β-Si3N4 (0001) with surface densities of 6.0 nm⁻² for NH2 and 6.0 nm⁻² for NH, surface N atom (bonded to 2 H, and to O of the adsorbate; accepting an H bond from N; 0.6 Å above the adsorbate-free surface's top heavy atom) beside reacted atomic O (turned into H2NO (with NH2 from the slab, on Si)), adsorption density 0.67 nm⁻² / r²SCAN on r²SCAN+rVV10 geometries (remark: other products may be lower; less sure, as electrons probably drifted into a level that the hole pulls down) / net Bader charge of the core-ionized nitrogen atom, core-hole charge included: -0.78 e